Ti6Rh8NiPd [No. 139] / DFT-PBEsol / formation energy referenced to the P4/mmm phases of Ti3Rh4Pd and Ti3Rh4Ni -3.451 meV per atom